Crystal  Symmetry  System  measured  Theory  Remark  Result
tetragonal Bi₃In₄Sb  I4mm  -  -  PET-OMAD-S (machine-learned potential)  -  mean atomic volume 28.7 Å³ per atom
rhombohedral AlGaO₃  R32  -  -  PBEsol  -  electron effective mass 0.32 mₑ
cubic ordered Sn₀.₇₅Si₀.₂₅C  P4̄3m  biaxial ε_∥ = -1.6%, (001) plane  -  LDA  -  mean atomic volume 13.8 Å³ per atom
monoclinic ordered Hf₀.₅Ti₀.₅Si  P2₁/m  biaxial ε_∥ = +1%, (100) plane  -  PBEsol  -  mean atomic volume 16.0 Å³ per atom
hexagonal F₅SiY₃  P6̄2m  -  -  PET-MAD-S 1.6 (machine-learned potential)  -  bulk modulus K 61 GPa
monoclinic aluminum niobate  P2₁  -  -  PBEsol  doubtful  harmonic mean of the directional hole effective masses 2.619 mₑ
ordered MoSe₀.₅S₁.₅  -  sheet  -  HSE06@PBE  -  calculated bandgap energy 2.24 eV
ordered Sn₀.₅Ge₀.₅Se  -  sheet, uniaxial strain of -1% parallel to the shortest primitive vector  -  PBE  -  in-plane strain perpendicular to the loading direction 0.975 %
monoclinic Mo₃Te₈Zr  Pm  -  -  PBE  -  DOS near E_F (about ±0.4 eV) 0.526 states/eV per atom
PtS2  P-3m1  +2% biaxial strain in the (0001) plane, other dimensions held  -  PBE+D3(BJ)  -  mean nearest-neighbor separation 2.412 Å; minimum first-shell coordination distance d_min of Pt 2.412 Å; maximum first-shell bond length around platinum 2.412 Å
trigonal ordered Ge₀.₇₅Si₀.₂₅  P3̄m1  biaxial ε_∥ = +1%, (112̄0) plane  -  LDA  -  lattice constant a 3.949 Å; cell length c 13.07 Å; mass per unit volume 4.662 g cm⁻³; mean nearest-neighbor separation 2.412 Å; minimum first-shell coordination distance d_min of Ge 2.404 Å; maximum first-shell bond length around germanium 2.467 Å
NaCl-type scandium arsenide  -  -  formation enthalpy = -65.2 kcal/mol (NaCl structure)  PET-OMat-S (machine-learned potential)  -  ΔE_f -1.37 eV/atom
trigonal Al₂As₃Ga  P3m1  in the unit cell of GaAl₂P₃  -  PBE+D3  without LO-TO splitting  maximum zone-center phonon frequency (no LO-TO splitting) 423 cm^-1
fcc cobalt  -  uniaxial [111] strain of +1.5%, laterally clamped  unstrained Co (fcc, Fm-3m): saturation moment per atom = 1.7 μB (approximate value)  WC  -  total magnetic moment per atom 1.67 μ_B/atom
hexagonal C₂TaW₃  P6₃/mmc  biaxial ε_∥ = -0.75%, (101̄0) plane  -  PET-OMat-S (machine-learned potential)  -  mean atomic volume 12.9 Å³ per atom
tetragonal Cr₂F₈InLi  I422  ferromagnetic order  -  PBE  -  maximum site-projected spin moment 3.036 Bohr magnetons
cubic Li₅O₈V₄  F4̄3m  -  -  PW91  not the ground state  maximum site-projected spin moment 1.934 Bohr magnetons
tetragonal ordered Mg₀.₅Zn₀.₅Te  P4̄m2  (110) plane strained biaxially by +2.4%, remaining dimensions unchanged  -  HSE06@PBE  -  calculated bandgap energy 2.01 eV
rock-salt titanium carbide  -  -  bulk modulus = 242 GPa (rock-salt)  PBE  -  bulk modulus K 250 GPa
orthorhombic Mg₂N₄SiSn  Aem2  -  -  PBE  doubtful: it includes the strain energy of another functional's geometry  energy relative to the I4̄ ordering 40.20 meV atom⁻¹
orthorhombic CoFe₂MnPt₈  Pmm2  -  -  WC  doubtful: it includes the strain energy of another functional's geometry  ΔE_f -0.21 eV/atom
monoclinic C₃Ta₂Zr  P2₁/m  +0.5% uniaxial deformation along [001]  -  SevenNet-0 (machine-learned potential)  -  strain energy 0.235 meV atom⁻¹; longitudinal stress in uniaxial tension (+) or compression (−) 1.276 GPa
trigonal Ga₂InSb₃  P3m1  -  -  PBEsol  -  lattice constant a 4.420 Å; cell length c 10.85 Å; mass per unit volume 5.603 g cm⁻³; mean nearest-neighbor separation 2.674 Å
rhombohedral Li₁₆N₈OTa₂  R3̄  biaxial ε_∥ = -0.75%, (0001) plane  -  PBE  -  lattice constant a 5.935 Å; cell length c 25.64 Å; mass per unit volume 3.827 g cm⁻³; mean nearest-neighbor separation 2.005 Å; minimum first-shell coordination distance d_min of O 1.988 Å; maximum first-shell bond length around oxygen 2.028 Å